Calculated properties

crystal; space group; system; theory; remark; result
wurtzite AlN; P63mc; Sc on Al's site next to a vacancy of Al, net spin 2 μB at charge +1 and 3 μB at charge 0, in a metastable form at charge 0; DD-r²SCAN; "the spin is unsure; may be a broken-symmetry spin state; the pair isn't bound at some charges; such values missed their lab check"; "vertical emission energy if radiative (electron capture at charge +1) 4.54 eV; vertical photoionization energy (electron release from charge 0) 5.75 eV; vertical emission energy if radiative (hole capture at charge 0) 0.90 eV; vertical photoionization energy (hole release from charge +1) 2.11 eV"
rhombohedral LaAlO3; -; point defect V_La, net spin moment: 5 μB for charge +2, 4 μB for charge +1; HSE06; such energies were too low in their lab check; "vertical emission energy if radiative (electron capture at charge +2) 4.28 eV; vertical photoionization energy (hole release from charge +2) 1.18 eV"
α-Al2O3; R-3c; Mg on Al's site next to a vacancy of O, net spin 1 μB at charge 0 and 0 μB at charge -1; r2SCAN; such energies were too low in their lab check; "vertical emission energy if radiative (electron capture at charge 0) 1.68 eV; vertical photoionization energy (electron release from charge -1) 4.82 eV; vertical emission energy if radiative (hole capture at charge -1) 2.33 eV; vertical photoionization energy (hole release from charge 0) 5.47 eV"
β-Ga2O3; C2/m; (Ca_Ga–V_O) defect complex, Ga site: 4-fold O coordination, mean distance 1.84 Å, O site: 3-fold Ga coordination, mean distance 1.91 Å, net moment 1 μB (q = +2) and 0 μB (q = +1), metastable geometry for q = +1; r2SCAN; "one charge would lose its carrier to a band; such energies were too low in their lab check"; vertical emission energy if radiative (electron capture at charge +2) 2.10 eV
monoclinic ZrO2; -; point defect N_O, O site with 3 Zr ligands, mean bond length 2.09 Å, net spin moment 1 μB when the charge is +4 and 0 μB when it is +3, metastable geometry at charge +3; HISS; "it has rearranged away from the named sites; one charge is never the lowest (negative U); such values missed their lab check"; "vertical emission energy if radiative (electron capture at charge +4) 1.84 eV; vertical photoionization energy (electron release from charge +3) 5.63 eV"
4H-SiC; -; (V_Si–O_i) defect complex, at a hexagonal (h) Si lattice site, total spin moment 1 μB in the +1 charge state and 0 μB in the 0 charge state; HSE06; "the same atoms are lower as another defect; the spin is unsure; may be a broken-symmetry spin state; such energies were too low in their lab check"; "vertical emission energy if radiative (electron capture at charge +1) 1.41 eV; vertical photoionization energy (electron release from charge 0) 2.96 eV; vertical emission energy if radiative (hole capture at charge 0) 0.18 eV; vertical photoionization energy (hole release from charge +1) 1.73 eV"
c-In2O3; -; point defect Co_In, In site with 6 O ligands, mean bond length 2.18 Å, net spin moment 3 μB when the charge is +1 and 4 μB when it is 0, metastable geometry at charge +1; HSE06; such energies were too low in their lab check; vertical emission energy if radiative (electron capture at charge +1) 0.96 eV
beta-Si3N4; P63/m; Al on Si's site next to a vacancy of N, on the N site with 3 Si neighbours at a mean 1.74 Å, net spin 1 μB at charge -1 and 0 μB at charge -2; r2SCAN; "the pair isn't bound at some charges; such energies were too low in their lab check"; "vertical emission energy if radiative (electron capture at charge -1) 0.74 eV; vertical photoionization energy (electron release from charge -2) 2.49 eV; vertical emission energy if radiative (hole capture at charge -2) 2.50 eV; vertical photoionization energy (hole release from charge -1) 4.25 eV"
monoclinic HfO2; P21/c; vacancy of O next to a vacancy of O, on the O site with 4 Hf neighbours at a mean 2.20 Å and the O site with 3 Hf neighbours at a mean 2.08 Å, net spin 1 μB at charge +1 and 0 μB at charge 0; r2SCAN; "the host also self-traps holes; such energies were too low in their lab check"; "vertical emission energy if radiative (hole capture at charge 0) 2.66 eV; vertical photoionization energy (hole release from charge +1) 4.11 eV"
hexagonal GaN; -; (Al_Ga–V_Ga) defect complex, net spin moment: 2 μB for charge -1, 1 μB for charge -2; HSE06; such energies were too low in their lab check; "vertical emission energy if radiative (electron capture at charge -1) 0.83 eV; vertical photoionization energy (electron release from charge -2) 1.94 eV; vertical emission energy if radiative (hole capture at charge -2) 1.28 eV; vertical photoionization energy (hole release from charge -1) 2.39 eV"
InGaZnO4; P2/m; Al on Ga's site next to interstitial O, with its cations ordered, net spin 1 μB at charge +1 and 0 μB at charge 0; HSE06; such energies were too low in their lab check; "vertical emission energy if radiative (electron capture at charge +1) 0.77 eV; vertical photoionization energy (hole release from charge +1) 2.25 eV"
α-quartz SiO2; -; (Al_Si–As_Si) defect complex, net spin moment: 1 μB for charge +1, 0 μB for charge 0; DD-r²SCAN; such values missed their lab check; "vertical emission energy if radiative (electron capture at charge +1) 6.63 eV; vertical photoionization energy (electron release from charge 0) 9.93 eV; vertical emission energy if radiative (hole capture at charge 0) 0.65 eV; vertical photoionization energy (hole release from charge +1) 3.95 eV"
rutile TiO2; P42/mnm; point defect Mn_Ti, net spin moment: 4 μB for charge -1, 5 μB for charge -2; HSE06; "depends on the cell's size; the host also self-traps holes; such energies were too low in their lab check"; vertical emission energy if radiative (hole capture at charge -2) 1.08 eV
HfZrO4; Pc; (Y_Zr–V_O) defect complex, at an O site coordinated by 1 Hf and 2 Zr (mean distance 2.11 Å), magnetic moment 1 μB in charge state +2 and 0 μB in charge state +1; r2SCAN; "one charge would lose its carrier to a band; such energies were too low in their lab check"; vertical emission energy if radiative (electron capture at charge +2) 3.56 eV
diamond cubic Si; Fd-3m; C on Si's site next to interstitial Fe, net spin 3 μB at charge +1 and 2 μB at charge 0, in a metastable form at charge +1; DD-r²SCAN; "the pair isn't bound at some charges; such values missed their lab check"; "vertical emission energy if radiative (electron capture at charge +1) 0.53 eV; vertical photoionization energy (electron release from charge 0) 0.74 eV; vertical emission energy if radiative (hole capture at charge 0) 0.41 eV; vertical photoionization energy (hole release from charge +1) 0.62 eV"
diamond-cubic Ge; -; (V_Ge–Li_i) defect complex, net spin moment: 1 μB for charge -2, 0 μB for charge -3; HSE06; such energies were too low in their lab check; "vertical emission energy if radiative (electron capture at charge -2) 0.05 eV; vertical photoionization energy (hole release from charge -2) 0.74 eV"
cubic GaAs; -; point defect W_i, net spin moment: 2 μB for charge +2, 1 μB for charge +1; DD-r²SCAN; such values missed their lab check; "vertical emission energy if radiative (electron capture at charge +2) 0.72 eV; vertical photoionization energy (electron release from charge +1) 1.06 eV; vertical emission energy if radiative (hole capture at charge +1) 0.29 eV; vertical photoionization energy (hole release from charge +2) 0.63 eV"
hexagonal La2O3; P-3m1; point defect Cr_La, N↑ − N↓ equivalent to 4 μB at q = -1 and 5 μB at q = -2, higher-lying local minimum at q = -1; DD-r²SCAN; "one charge is never the lowest (negative U); the spin is unsure; the host also self-traps holes; such values missed their lab check"; "vertical emission energy if radiative (hole capture at charge -2) 3.42 eV; vertical photoionization energy (hole release from charge -1) 5.95 eV"